* CdAlPS (R3m): MS-PBEl m_h* (harmonic average over directions) 0.382 m_e
* BaGa₂Se₄ (I4/m): PBEsol bulk modulus 20 GPa
* cubic double perovskite Sr₂AlTaO₆, ε_[001] = -1.2%, uniaxial: HSE06 calculated band gap 5.22 eV
* Ba₂Cu₃AgO₄ (C2/m), ε_[010] = +1%, uniaxial: r²SCAN E_strained − E_unstrained 0.418 meV/atom, σ (uniaxial, tension positive) 0.772 GPa